Calculated properties

Calculations on the (2 0 1) surface of RaNiSi (#12) (spin-paired calculation) with DFT-r2SCAN yield a work function φ of 3.27 eV. Calculations on the (103) surface of Pt2Cu (I4/mmm) with DFT-PBE yield a work function φ of 5.43 eV. With DFT-PBE, we obtain for the (0 1 0) surface of RbSr4Ge5 (#63) a work function φ of 1.50 eV. Calculations on the (11-20) surface of Y2Sn (#194) with DFT-r2SCAN yield a work function φ of 3.36 eV. With DFT-PBE, we obtain for the (1 0 1) surface of Th2Ni (#140) (spin-paired calculation) a work function φ of 3.08 eV. Calculations on the (0 0 1) surface of Th3AsO5 (#12) with r²SCAN+rVV10 yield a work function φ of 5.98 eV. With r²SCAN+rVV10, we obtain for the (1 0 0) surface of half-Heusler YNiBi (#216) (spin-paired calculation) a work function φ of 3.43 eV. With r²SCAN+rVV10, we obtain for the (0 1 0) surface of Au3In2Bi (#63) a work function φ of 4.26 eV.